Simulation summary

Calculations on a sheet of Ge2TeSe in Pmc21 (2 layers) with PBE0@PBE (remark: doubtful: the cells may differ in a second way, such as a distortion that only some of them made, so their differences needn't come from the stated change) yield an E_vac − E_CBM of 3.22 eV.
With PBE+D3(BJ), we obtain for a 2D slab of Hf₂N₂ClBr in R3m (layer count 3) (remark: doubtful) an E_vac − E_CBM of 4.11 eV.
With HSE06@PBE, we obtain for rutile SnO₂(110) in P4₂/mnm (13.5 Å thick) an E_vac − E_CBM of 6.54 eV. Experiment gives SnO2 (P42/mnm) an electron affinity of 4.8 eV.
Calculations on a 2D slab of PtS₂ in P3̄m1 (1L) with optB88-vdW yield an E_vac − E_CBM of 4.71 eV.
Calculations on a 2D slab of γ-In₂S₃ in P3̄m1 (layer count 3) with PBE+D3(BJ) yield an E_vac − E_CBM of 5.98 eV.
Calculations on InGaO₃(0001) in R3̄ (14.3 Å thick) with PBE0@PBE yield an E_vac − E_CBM of 4.05 eV.
Calculations on ordered CdSe₀.₂Te₀.₈(010) in R3m (6.8 Å thick) with r2SCAN meta-GGA yield an E_vac − E_CBM of 3.62 eV.
Calculations on Cd₅HgSe₃Te₃(010) in Cm (13.4 Å thick) with DFT (PBEsol) yield an E_vac − E_CBM of 4.49 eV.
With r2SCAN meta-GGA, we obtain for GeSi₃C₃Sn(112̄0) in P3m1 (6.8 Å thick) an E_vac − E_CBM of 4.33 eV.
Calculations on pyrite-type ZnSe₂(110) (6.6 Å thick) with DFT (PBEsol) yield an E_vac − E_CBM of 4.31 eV.
Calculations on a sheet of Sb2Se3 in Pnma (1 layer) with PBE+rVV10L yield an E_vac − E_CBM of 4.40 eV. In experiments on Sb2Se3 (Pnma), the electron affinity is 4.15 eV.
With HSE06@PBE, we obtain for a 2D slab of Cd₂ZnCl₆ in C2/m (layer count 2) an E_vac − E_CBM of 3.70 eV.
Calculations on a 2D slab of BiSbS₃ in Cm (1L) with r2SCAN+D3(BJ) (remark: doubtful) yield an E_vac − E_CBM of 4.95 eV.
With DFT (PBEsol), we obtain for a 2D slab of Mo₃SeS₂Te₃ (remark: doubtful) an E_vac − E_CBM of 4.10 eV.
Calculations on CdHgSeTe(112̄0) in P3m1 (9.1 Å thick) with DFT (PBE) yield an E_vac − E_CBM of 4.27 eV.
Calculations on Al₃P₂As(100) in Imm2 (7.8 Å thick) with DFT (PBEsol) yield an E_vac − E_CBM of 4.44 eV.
Calculations on B1 CsCl(001) (13.8 Å thick) with DFT (PBEsol) yield an E_vac − E_CBM of 1.08 eV.
With r2SCAN+SOC, we obtain for LaSH(100) in P4/nmm (4.1 Å thick) an E_vac − E_CBM of 2.71 eV.
With PBE0@PBE, we obtain for ordered PbS₀.₈Se₀.₂(010) in C2/m (4.3 Å thick) an E_vac − E_CBM of 2.61 eV.
With LAK, we obtain for GaAl₂As₂P(112̄0) in P3m1 (7.9 Å thick) an E_vac − E_CBM of 3.95 eV.
Calculations on the (010) surface of MgCd2HgSe4 in Cm (10.7 Å film) with AM05 yield an E_vac − E_CBM of 4.32 eV.
Calculations on a 2D slab of ordered GaSe₀.₅S₀.₅ in R3m (layer count 3) with DFT (PBE) (remark: doubtful) yield an E_vac − E_CBM of 3.49 eV.
With HSE06@PBE, we obtain for a 2D slab of WSeTe in P3̄m1 (layer count 3) (remark: doubtful) an E_vac − E_CBM of 3.17 eV.
With DFT-LDA, we obtain for CsRbFCl(110) in P4mm (12.6 Å thick) an E_vac − E_CBM of 1.33 eV.
Calculations on ordered AlP₀.₆As₀.₄(112̄0) in R3m (7.9 Å thick) with rSCAN yield an E_vac − E_CBM of 4.32 eV.
Calculations on the (010) surface plane of alumotantite (AlTaO₄) (11.3 Å thick) with DFT (PBEsol) yield an E_vac − E_CBM of 3.80 eV.
With rev-vdW-DF2, we obtain for Ba₃In₂O₆(101) in I4/mmm (4.1 Å thick) an E_vac − E_CBM of 3.43 eV.
Calculations on orthorhombic MgGeN₂(010) in Pna2₁ (13.3 Å thick) with DFT (PBEsol) yield an E_vac − E_CBM of 3.30 eV.
With HSEsol, we obtain for SrGeTeS₆(112̄0) in P312 (12.7 Å thick) (remark: doubtful: the cells may differ in a second way, such as a distortion that only some of them made, so their differences needn't come from the stated change) an E_vac − E_CBM of 4.58 eV.
Calculations on a 2D slab of ordered Sb₂Se₀.₅S₂.₅ in Cm (layer count 3) with PBE+D3(BJ) (remark: doubtful) yield an E_vac − E_CBM of 4.88 eV.
With RPBE, we obtain for the (100) surface of NaZnSb in P4/nmm (6.6 Å film) an E_vac − E_CBM of 3.08 eV.
Calculations on Mg₂CdZnO₄(110) in P4mm (11.0 Å thick) with PBE0@PBE yield an E_vac − E_CBM of 2.97 eV.